Calculated properties

formula, method, net magnetic moment [μB/atom]
4H hexagonal Ag, r²SCAN, 0.00